According to DFT-r2SCAN, the (101) surface of Ti5AlPb2 (space group I4/mcm) (6.9 Å film) has a workfunction of 3.75 eV.
According to DFT-r2SCAN, the (0 0 1) surface of rock-salt yttrium antimonide (9.2 Å film) has a workfunction of 3.84 eV.
According to DFT-HSE06, the (101̄1) surface of Ag6 Pd7 (space group R3̄m) (8.8 Å film) has a workfunction of 4.49 eV.
At the optB88-vdW level, the (1 0 0) surface of C1 P1 Ru2 Y1 (space group Cmcm) (7.5 Å film) shows a workfunction of 4.37 eV.
At the DFT-HSE06 level, the (1 1 0) surface of B2 Cr1 W1 (space group I4₁md) (6.4 Å film) shows a workfunction of 4.86 eV.
At the DFT-HSE06 level, the (0 1 0) surface of Ga3 Pd1 Sn1 (space group P2₁/m) (7.8 Å film) shows a workfunction of 4.21 eV.
At the DFT-r2SCAN level, the (0 0 1) surface of Ag1 Au2 (space group I4/mmm) (6.1 Å film) (remark: doubtful) shows a workfunction of 4.94 eV.
According to DFT-r2SCAN, a (010) film of Ti4Fe2As3 (about 11 Å thick ({10-10} on the underlying hexagonal axes)) (remark: doubtful) has a workfunction of 3.76 eV.
At the PBEsol+SOC level, a slab cut parallel to the (0001) plane of Co2 Ir2 Ru1 (about 10 Å thick (on the ordered crystal's own axes)) shows a workfunction of 5.51 eV.
At the rMS-RPBEl level, the (0001) surface of In1 Mg2 Ru1 (space group P6₃/mmc) (4.2 Å film) shows a workfunction of 3.19 eV.
At the HSEsol level, the (112̄0) surface of C4 Mo1 Ti3 (space group R3̄m) (6.1 Å film) shows a workfunction of 3.80 eV.
At the r²SCAN+SOC level, the (010) surface of TiW3 (space group Immm) (4.4 Å film) shows a workfunction of 4.65 eV.